Calculated properties

r2SCAN gives LaSc$_4$In$_5$ intermetallic in P4/mmm a shear modulus of 23.2 GPa, a Young's modulus of 62.4 GPa, a Poisson ratio of 0.34, a density of 6.20 g/cm³, a hydrostatic bulk modulus of 65.9 GPa and a universal anisotropy index of 13. r²SCAN+rVV10 predicts that ordered InSb$_{0.25}$As$_{0.75}$ in P-43m has a shear modulus of 26.3 GPa, a Young's modulus of 68.1 GPa, a Poisson ratio of 0.30, a density of 5.63 g/cm³, a hydrostatic bulk modulus of 55.6 GPa and a universal anisotropy index of 0.63. r2SCAN gives K$_2$Zn(SO$_4$)$_2$·6H$_2$O in P2$_1$/c a shear modulus of 11.8 GPa, a Young's modulus of 31.0 GPa, a Poisson ratio of 0.32, a density of 2.28 g/cm³, a hydrostatic bulk modulus of 28.1 GPa and a universal anisotropy index of 0.40. Experimentally, K2Zn(SO4)2·6H2O (P21/c) has a density of 2.2458 g/cm³ (293 K). r2SCAN gives Sm(OH)$_2$Cl in Pnma a shear modulus of 28.5 GPa, a Young's modulus of 72.5 GPa, a Poisson ratio of 0.27, a density of 4.91 g/cm³, a hydrostatic bulk modulus of 46.4 GPa and a universal anisotropy index of 1.9. As measured, Sm(OH)2Cl (P21/m) has a density of 4.93 g/cm³ (single crystal, X-ray density, X-ray diffraction). r2SCAN predicts that the chromium manganese boride Cr$_3$Mn$_3$B$_4$ in Amm2 has a shear modulus of 196 GPa, a Young's modulus of 458 GPa, a Poisson ratio of 0.17, a density of 6.74 g/cm³, a hydrostatic bulk modulus of 231 GPa and a universal anisotropy index of 0.16. r2SCAN gives BaAg$_4$Al$_4$ intermetallic in P4$_2$/nmc a shear modulus of 18.4 GPa, a Young's modulus of 50.7 GPa, a Poisson ratio of 0.38, a density of 6.12 g/cm³, a hydrostatic bulk modulus of 69.6 GPa and a universal anisotropy index of 2.2. r2SCAN predicts that Bi$_2$O$_2$Te in I4/mmm has a shear modulus of 35.3 GPa, a Young's modulus of 92.4 GPa, a Poisson ratio of 0.31, a density of 9.43 g/cm³, a hydrostatic bulk modulus of 77.8 GPa and a universal anisotropy index of 0.81. r2SCAN gives Sr4CuAg3 in Pmm2 a shear modulus of 15.0 GPa, a Young's modulus of 38.5 GPa, a Poisson ratio of 0.29, a density of 4.97 g/cm³, a hydrostatic bulk modulus of 29.7 GPa and a universal anisotropy index of 0.30. r2SCAN predicts that Zr$_2$Co$_2$Ag intermetallic in P4/mbm has a shear modulus of 56.4 GPa, a Young's modulus of 147 GPa, a Poisson ratio of 0.31, a density of 8.13 g/cm³, a hydrostatic bulk modulus of 128 GPa and a universal anisotropy index of 0.08. r2SCAN predicts that Y$_2$Mg$_3$Cu$_2$ intermetallic in C2/m has a shear modulus of 20.5 GPa, a Young's modulus of 54.9 GPa, a Poisson ratio of 0.34, a density of 4.10 g/cm³, a hydrostatic bulk modulus of 55.0 GPa and a universal anisotropy index of 3.0. r2SCAN gives the bismuth aluminum fluoride BiAlF$_6$ in R-3 a shear modulus of 23.9 GPa, a Young's modulus of 52.0 GPa, a Poisson ratio of 0.09, a density of 5.25 g/cm³, a hydrostatic bulk modulus of 17.8 GPa and a universal anisotropy index of 6.6. r2SCAN gives Ta$_2$NbRh intermetallic in P4$_2$/mmc a shear modulus of 110 GPa, a Young's modulus of 285 GPa, a Poisson ratio of 0.29, a density of 13.6 g/cm³, a hydrostatic bulk modulus of 230 GPa and a universal anisotropy index of 0.63. r2SCAN gives Pd$_3$Pt$_5$ intermetallic in P4/mmm a shear modulus of 62.6 GPa, a Young's modulus of 172 GPa, a Poisson ratio of 0.38, a density of 17.7 g/cm³, a hydrostatic bulk modulus of 232 GPa and a universal anisotropy index of 0.58. r2SCAN gives the barium zinc arsenide BaZn$_3$As$_3$ in Pm-3n a shear modulus of 8.2 GPa, a Young's modulus of 23.6 GPa, a Poisson ratio of 0.43, a density of 5.56 g/cm³, a hydrostatic bulk modulus of 59.0 GPa and a universal anisotropy index of 1.5. r²SCAN+rVV10 gives InSbTe$_2$ in R-3m a shear modulus of 25.3 GPa, a Young's modulus of 62.6 GPa, a Poisson ratio of 0.24, a density of 6.52 g/cm³, a hydrostatic bulk modulus of 39.5 GPa and a universal anisotropy index of 3.4. r²SCAN+U gives ZnVP$_2$O$_7$ in P-1 a shear modulus of 52.5 GPa, a Young's modulus of 130 GPa, a Poisson ratio of 0.24, a density of 3.94 g/cm³, a hydrostatic bulk modulus of 73.9 GPa and a universal anisotropy index of 1.1. r2SCAN predicts that La$_6$RuIr$_2$Au intermetallic in R3 has a shear modulus of 16.6 GPa, a Young's modulus of 44.3 GPa, a Poisson ratio of 0.33, a density of 8.15 g/cm³, a hydrostatic bulk modulus of 43.9 GPa and a universal anisotropy index of 0.39. r2SCAN predicts that the yttrium gold germanide Y$_4$Au$_3$Ge in Pmm2 has a shear modulus of 30.6 GPa, a Young's modulus of 82.2 GPa, a Poisson ratio of 0.34, a density of 8.88 g/cm³, a hydrostatic bulk modulus of 87.3 GPa and a universal anisotropy index of 1.6. r2SCAN gives Th$_2$Al intermetallic in I4/mcm a shear modulus of 28.3 GPa, a Young's modulus of 74.7 GPa, a Poisson ratio of 0.32, a density of 9.63 g/cm³, a hydrostatic bulk modulus of 69.3 GPa and a universal anisotropy index of 1.8. When it is measured, the density is 9.61 g/cm³ (CuAl2 type (C16)). r2SCAN gives La3Au4In4 in Immm a shear modulus of 28.3 GPa, a Young's modulus of 76.1 GPa, a Poisson ratio of 0.34, a density of 10.2 g/cm³, a hydrostatic bulk modulus of 80.4 GPa and a universal anisotropy index of 0.54. r2SCAN gives the iron germanide Fe$_3$Ge$_4$ in C2/m a shear modulus of 66.1 GPa, a Young's modulus of 165 GPa, a Poisson ratio of 0.25, a density of 7.30 g/cm³, a hydrostatic bulk modulus of 107 GPa and a universal anisotropy index of 0.87. r2SCAN predicts that the calcium rhodium tin antimonide Ca$_2$Rh$_4$SnSb$_3$ in P-4m2 has a shear modulus of 31.0 GPa, a Young's modulus of 84.9 GPa, a Poisson ratio of 0.37, a density of 7.69 g/cm³, a hydrostatic bulk modulus of 108 GPa and a universal anisotropy index of 0.12. r²SCAN+rVV10 gives CsP7 in Pbcm a shear modulus of 11.5 GPa, a Young's modulus of 28.5 GPa, a Poisson ratio of 0.24, a density of 2.78 g/cm³, a hydrostatic bulk modulus of 17.0 GPa and a universal anisotropy index of 2.5. r2SCAN predicts that the lanthanum rhodium gallium silicide La$_3$RhGa$_3$Si$_2$ in P-62m has a shear modulus of 40.9 GPa, a Young's modulus of 104 GPa, a Poisson ratio of 0.28, a density of 6.60 g/cm³, a hydrostatic bulk modulus of 75.8 GPa and a universal anisotropy index of 1.1.